DFT (r2SCAN) gives Mn5Rh6Al (Immm) an average Bader volume of Mn of 10.4 Å3, an average Bader volume of Rh of 18.1 Å3 and an average Bader volume of Al of 5.7 Å3.
DFT (r2SCAN) gives Ca2ScGaSe5 (Cmc21) a conduction-band effective mass along a of 0.31 m_e, an electron m* (∥ c) of 0.60 m_e and an effective electron mass in the b direction of 2.5 m_e.